First-principles data

According to HSE06 ΔSCF on r2SCAN+rVV10 geometries, an O atom (in C3H8O2Ti; bonded to C and Ti) of the adsorbed product of the step (O)2Ti(OiPr)2* + H2O → (O)2Ti(OH)(OiPr)* + iPrOH (earlier: Ti(OiPr)4 binds at O-H and loses OiPr as iPrOH, then the grafted group loses OiPr as iPrOH to another O-H) on OH-terminated anatase TiO$_{2}$(001) (4.7 terminal OH nm⁻²) (coverage 0.78 × 10¹⁴ cm⁻²) (remark: its lab check passed, but had no case like this; the real surface's full reconstruction is left out; the product may have lower forms) has an E$_{B}$(O 1s) (adsorbate-free surface E$_{vac}$ = 0, calibrated to one experimental line) of 536.50 eV and a ΔBE(O 1s) vs. the substrate peak of 0.74 eV.
At the HSE06 ΔSCF on r2SCAN+rVV10 geometries level, a surface O atom (bonded to Hf, and to Sb of the adsorbate; accepting an H bond from O; level with the adsorbate-free surface's top heavy atom) beside the adsorbed product of the step O-H* + Sb(NMe2)3 → O-Sb(NMe2)2* + HNMe2 on hydroxylated monoclinic HfO2(-111), with 2.3 terminal OH and 2.3 bridging OH per nm² (coverage 0.76 per nm²) (remark: its lab check passed, but had no case like this; the product may have lower forms; less sure, as electrons probably drifted into a level that the hole pulls down) shows an E$_{B}$(O 1s) (adsorbate-free surface E$_{vac}$ = 0, calibrated to one experimental line) of 535.36 eV and a ΔBE(O 1s) vs. the substrate peak of 0.17 eV.
At the PBEsol ΔSCF on r2SCAN+rVV10 geometries level, an O atom (in C4H12NO3Si; bonded to O and C) of the adsorbed product of the step O-SiMe2(NMe2)* + O3 → O-SiMe(NMe2)(OOOMe)* (earlier: SiMe2(NMe2)2 binds at O-H and loses NMe2 as HNMe2) on α-cristobalite SiO$_{2}$(101) slab with single (Q3) silanols at a coverage of 4.9 nm⁻² (coverage 0.61 × 10¹⁴ cm⁻²) (remark: its lab check passed, but had no case like this; the product may have lower forms; less sure, as electrons probably drifted into a level that the hole pulls down) shows an E$_{B}$(O 1s) (adsorbate-free surface E$_{vac}$ = 0, calibrated to one experimental line) of 539.49 eV and a ΔBE(O 1s) vs. the substrate peak of 1.55 eV.
According to HSE06 ΔSCF on r2SCAN+rVV10 geometries, a surface O atom (bonded to 2 Al; accepting an H bond from F, accepting an H bond from O; level with the adsorbate-free surface's top heavy atom) beside reacted atomic F (turned into HF (with H from the slab, with no bond to the surface)) on α-Al$_{2}$O$_{3}$ (0001) (hydroxylated, bridging OH: 15.3 nm⁻²) (coverage 0.73 × 10¹⁴ cm⁻²) (remark: its lab check passed, but had no case like this; other products may be lower; less sure, as electrons probably drifted into a level that the hole pulls down; about the mean of a spin-split line) has an E$_{B}$(O 1s) (adsorbate-free surface E$_{vac}$ = 0, calibrated to one experimental line) of 533.81 eV and a ΔBE(O 1s) vs. the substrate peak of -0.34 eV.
According to PBEsol ΔSCF on r2SCAN+rVV10 geometries, a surface O atom (bonded to 2 Zr, and to Zr of the adsorbate; 0.3 Å below the adsorbate-free surface's top heavy atom) beside the adsorbed product of the step O-H* + O-Zr(C5H5)(NMe2)2* → (O)2Zr(C5H5)(NMe2)* + HNMe2 (earlier: ZrCp(NMe2)3 binds at O-H and loses NMe2 as HNMe2) on OH-terminated m-ZrO$_{2}$($\bar{1}$11) (4.5 bridging OH nm⁻²) (coverage 0.75 × 10¹⁴ cm⁻²) (remark: its lab check passed, but had no case like this; the product may have lower forms) has an E$_{B}$(O 1s) (adsorbate-free surface E$_{vac}$ = 0, calibrated to one experimental line) of 534.69 eV and a ΔBE(O 1s) vs. the substrate peak of -0.14 eV.